{"compound": "NbRu2Be", "space_group": "No. 225", "method": "PBEsol", "electron-phonon-coupling-weighted log-average phonon energy [meV]": 20.5, "clean-limit London penetration depth [nm]": 45, "clean-limit coherence length [nm]": 1583, "electron–phonon coupling constant times mean square phonon energy [meV²]": 224}
{"compound": "NiAs-type TiSb", "method": "PBEsol", "electron-phonon-coupling-weighted log-average phonon energy [meV]": 13.6, "electron–phonon coupling constant times mean square phonon energy [meV²]": 123}
{"compound": "Ac2Hg2InGa5", "space_group": "P-4m2", "method": "PBEsol", "electron-phonon-coupling-weighted log-average phonon energy [meV]": 8.8, "electron–phonon coupling constant times mean square phonon energy [meV²]": 35}
{"compound": "Ti3ON", "space_group": "No. 160", "method": "PBEsol", "electron-phonon-coupling-weighted log-average phonon energy [meV]": 29.7, "clean-limit London penetration depth [nm]": 60, "clean-limit coherence length [nm]": 46, "superconducting gap variation over the Fermi surface [%]": 59, "electron–phonon coupling constant times mean square phonon energy [meV²]": 864}
{"compound": "La3Sn", "space_group": "No. 221", "method": "PBEsol", "electron-phonon-coupling-weighted log-average phonon energy [meV]": 8.0, "clean-limit London penetration depth [nm]": 69, "clean-limit coherence length [nm]": 26, "superconducting gap variation over the Fermi surface [%]": 16, "electron–phonon coupling constant times mean square phonon energy [meV²]": 96}
{"compound": "BaCuS4", "space_group": "P4/m", "method": "PBEsol", "electron-phonon-coupling-weighted log-average phonon energy [meV]": 17.0, "electron–phonon coupling constant times mean square phonon energy [meV²]": 167}
{"compound": "Ba2Pd", "space_group": "No. 166", "method": "PBEsol", "electron-phonon-coupling-weighted log-average phonon energy [meV]": 6.5, "electron–phonon coupling constant times mean square phonon energy [meV²]": 7}
{"compound": "Li3Sc3Ge2As", "space_group": "No. 189", "method": "PBEsol", "electron-phonon-coupling-weighted log-average phonon energy [meV]": 14.8, "clean-limit London penetration depth [nm]": 117, "clean-limit coherence length [nm]": 28, "superconducting gap variation over the Fermi surface [%]": 50, "electron–phonon coupling constant times mean square phonon energy [meV²]": 337}
{"compound": "LiScIrGe", "space_group": "No. 216", "method": "PBEsol", "electron-phonon-coupling-weighted log-average phonon energy [meV]": 14.6, "clean-limit London penetration depth [nm]": 56, "clean-limit coherence length [nm]": 147, "superconducting gap variation over the Fermi surface [%]": 22, "electron–phonon coupling constant times mean square phonon energy [meV²]": 231, "thermodynamic critical magnetic field at 0 K [mT]": 31}
{"compound": "Ba2ZnGeSi2", "space_group": "No. 44", "method": "PBEsol", "electron-phonon-coupling-weighted log-average phonon energy [meV]": 11.7, "clean-limit London penetration depth [nm]": 81, "clean-limit coherence length [nm]": 254, "superconducting gap variation over the Fermi surface [%]": 81, "electron–phonon coupling constant times mean square phonon energy [meV²]": 151}
{"compound": "SrRu2Sb2", "space_group": "No. 139", "method": "PBEsol", "electron-phonon-coupling-weighted log-average phonon energy [meV]": 12.4, "electron–phonon coupling constant times mean square phonon energy [meV²]": 51}
{"compound": "LaOs", "space_group": "No. 194", "method": "PBEsol", "electron-phonon-coupling-weighted log-average phonon energy [meV]": 10.1, "clean-limit London penetration depth [nm]": 45, "clean-limit coherence length [nm]": 3635, "electron–phonon coupling constant times mean square phonon energy [meV²]": 53}